Computed values

formula	space group	case	theory	result
HfZrO	P3m1	+1.2% shear strain between [0001] and [1-100]	OFR2	N(E) within ~0.2 eV of EF 0.268 states/eV per atom; Fermi-surface average of vF 5.740 10⁵ m/s
Pd5Sn	C2/m	+3% biaxial strain parallel to (010)	OFR2	N(E) within ~0.2 eV of EF 0.737 states/eV per atom
Mg2Ti2Pd	I4/mmm	-	WC	N(E) within ~0.2 eV of EF 1.140 states/eV per atom
AuSn	P21/m	-	optPBE-vdW	N(E) within ~0.2 eV of EF 0.460 states/eV per atom; Fermi-surface average of vF 9.642 10⁵ m/s
SrCd3O4	Pm-3m	constrained to the SrCa3O4 lattice	OFR2	N(E) within ~0.2 eV of EF 0.160 states/eV per atom
Au2Pd2SnSb	I4mm	-	LDA	N(E) within ~0.2 eV of EF 0.468 states/eV per atom
Mg2ScPd2	C2/m	+0.8% axial strain in the [001] direction	r2SCAN	N(E) within ~0.2 eV of EF 0.466 states/eV per atom; energy difference ΔE with respect to the unstrained lattice 0.095 meV/atom; uniaxial stress (tension positive) -0.157 GPa
Zr2NbAuN	P4/mmm	-	HSE06	N(E) within ~0.2 eV of EF 0.384 states/eV per atom
V5W3	Cmmm	constrained to the Ta5W3 lattice	rSCAN	N(E) within ~0.2 eV of EF 1.425 states/eV per atom
Co2RuSi2	I4/mmm	+2% biaxial strain parallel to (001)	r2SCAN+rVV10	N(E) within ~0.2 eV of EF 0.535 states/eV per atom; spin polarization around the Fermi energy -66.16 %; maximum spin magnetic moment on a single atom 1.381 Bohr magnetons
TaVWRu	P4mm	-1.5% uniaxial strain along [110]	rev-vdW-DF2	N(E) within ~0.2 eV of EF 0.515 states/eV per atom; Fermi-surface average of vF 3.276 10⁵ m/s; energy difference ΔE with respect to the unstrained lattice 2.951 meV/atom; uniaxial stress (tension positive) -4.076 GPa
RhIn2	Cmc21	+3% axial strain in the [001] direction	PBEsol	N(E) within ~0.2 eV of EF 0.401 states/eV per atom; energy difference ΔE with respect to the unstrained lattice 3.095 meV/atom; uniaxial stress (tension positive) 1.566 GPa
LaSn2	P-3m1	constrained to the SrSn2 lattice	vdW-DF2	N(E) within ~0.2 eV of EF 1.250 states/eV per atom; Fermi-surface average of vF 4.017 10⁵ m/s
VCrB2	Amm2	-	optB86b-vdW	N(E) within ~0.2 eV of EF 0.567 states/eV per atom; Fermi-surface average of vF 3.409 10⁵ m/s
Y2RhSi2	P4/mbm	-	PBEsol	N(E) within ~0.2 eV of EF 0.503 states/eV per atom
NiSn4	I4/mmm	+2.4% biaxial strain parallel to (001)	HSE06	N(E) within ~0.2 eV of EF 0.434 states/eV per atom; energy difference ΔE with respect to the unstrained lattice 13.16 meV/atom; mean in-plane normal stress in the tension-positive convention 3.382 GPa